Computed values

compound	space group	case	method	remark	result
Al₂Cu	I4/mcm	freestanding (101) thin film (t = 1.12 nm), atomic layers: 18, termination: Al on Cu (both surfaces), as-cut outer layer spacing: 0.34 Å	RPBE on rescaled r2SCAN geometries	not checked against measurements; partly reconstructed from the ideal cut	formation energy per atom relative to the parent bulk crystal at 0 K 0.166 eV per atom; (E − E_bulk)/A at 0 K (A the nominal surface area) 1.00 J m-2
TiSi₂	Fddd	freestanding (111) thin film (t = 0.5 nm), 8-atomic-layer slab, Si termination on both sides, each truncated 0.28 Å above the underlying Si layer, axes chosen so that a < b < c	PBEsol on rescaled r2SCAN geometries	not checked against measurements; partly reconstructed from the ideal cut	excess energy with respect to bulk at 0 K with diamond-cubic silicon as the reference for surplus atoms 0.662 eV per atom; excess energy per unit nominal surface area at 0 K with diamond-structure silicon as the reference for surplus atoms 1.90 J m-2
AlCo	Pm3̄m	suspended 0.42 nm diameter [111]-oriented nanowire, 6 atoms per unit cell, composition Al₃Co₃	RPBE on rescaled PBEsol geometries	not checked against measurements	formation energy per atom relative to the parent bulk crystal at 0 K 1.517 eV per atom; (E − E_bulk)/A at 0 K (A the nominal surface area) 2.19 J m-2
ScAl₃	Pm3̄m	freestanding (100) thin film (t = 0.61 nm), 3 atomic layers, symmetric Al termination	RPBE on rescaled r2SCAN geometries	not checked against measurements	energy per atom relative to the bulk crystal at 0 K (excess atoms referenced to Al metal) 0.422 eV per atom; 0 K surface excess energy per nominal area with a metallic Al reservoir for off-stoichiometric atoms 1.19 J m-2
Ni2Si	Pnma	free-standing 0.48 nm diameter [001] nanowire, 12 atoms per repeat, as Ni8Si4	r2SCAN meta-GGA	not checked against measurements; magnetic here, unlike the bulk, perhaps spuriously	formation energy per atom relative to the parent bulk crystal at 0 K 1.309 eV per atom; (E − E_bulk)/A at 0 K (A the nominal surface area) 2.37 J m-2
WSi₂	I4/mmm	freestanding (110) thin film (t = 1.14 nm), 5 ML thick	RPBE on rescaled r2SCAN geometries	not checked against measurements	formation energy per atom relative to the parent bulk crystal at 0 K 0.321 eV per atom; (E − E_bulk)/A at 0 K (A the nominal surface area) 2.13 J m-2
CoSi	P2₁3	suspended 0.65 nm diameter [100]-oriented nanowire, 14 atoms per unit cell, composition Co₇Si₇	r2SCAN meta-GGA	not checked against measurements; partly reconstructed from the ideal cut; magnetic here, unlike the bulk, perhaps spuriously	formation energy per atom relative to the parent bulk crystal at 0 K 0.934 eV per atom; (E − E_bulk)/A at 0 K (A the nominal surface area) 2.33 J m-2
Pt	Fm3̄m	suspended 0.98 nm diameter [110]-oriented nanowire, 14 atoms per unit cell	r2SCAN on rescaled PBEsol geometries	not checked against measurements	formation energy per atom relative to the parent bulk crystal at 0 K 0.759 eV per atom; (E − E_bulk)/A at 0 K (A the nominal surface area) 1.96 J m-2